Simulation summary

compound & case & theory & remark & result \\
\hline
Co_Ti at the coherent C54-TiSi₂(001)/O-terminated SiO₂(0001) (α-quartz) interface & one solute in every 0.59 nm², 1:1 surface cells coincident, 0.1° twist, SiO₂ lattice strained by -2.9% and -3.4%, axes ordered from a (shortest) to c (longest) & RPBE & not checked against measurements; an idealized interface, with no sites tried inside the SiO2 & energy change on moving the solute from a substitutional site in bulk TiSi₂ to the most stable segregation site -0.96 eV \\
Si→Ni substitution at the coincident-site-lattice interface of C54 TiSi₂(001) and two-layer graphene & one solute per 0.59 nm², 1:4 surface-cell ratio, relative rotation 0.1°, graphene under -2.8% and -3.4% strain, lattice constants a < b < c & rev-vdW-DF2 & not checked against measurements; an idealized interface, with no sites tried inside the graphene & energy change on moving the solute from a substitutional site in bulk TiSi₂ to the most stable segregation site -1.85 eV \\
P_Si at the coincidence-site interface between C54 TiSi₂(001) and bcc-Ta(110) & substituting for Si 0.8 Å from the interface plane, one solute atom per 1.18 nm², matched at 6:15 surface cells, rotated by 10.7°, Ta strained by 1.6% and 0.2%, with a the shortest axis and c the longest & r2SCAN meta-GGA & not checked against measurements; an idealized interface, with no sites tried inside the Ta & E_seg relative to a substitutional site in bulk TiSi₂ (negative if bound) -0.26 eV \\
Ru substituting for Ti at the coincidence interface of C54 TiSi2(001) with Ti-terminated TiN(111) & substituting on the most compressed Ti site, one solute atom per 1.38 nm², matched at 7:19 surface cells, rotated by 4.2°, TiN strained by -3.1% and -3.6%, with a the shortest axis and c the longest & r2SCAN meta-GGA & not checked against measurements; an idealized interface, with no sites tried inside the TiN; may not be fully relaxed; the host has moments that may be an artifact; the interface was relaxed in a higher electronic state & E_seg relative to a substitutional site in bulk TiSi₂ (negative if bound) -0.31 eV \\